DFT results

amorphous HfO2 with 6.7 OH per nm², C atom (bonded to 2 F, and to O and Hf of the surface) of intact adsorbed CF2, coverage 0.84 per nm² by r2SCAN on r2SCAN+rVV10 geometries (remark: one small patch, and a learned potential made the glass; partly dissociated, with a bond stretched by over 18%; at best metastable, as a reacted form is lower; a bond of the surface opens) -> ground-state q_Bader(C) 1.22 e, Bader charge on C in the core-hole state, including the charge of the hole 0.62 e, extra electrons in the adsorbate's Bader volumes with the core hole relative to the ground state (overestimate of charge transfer) 0.91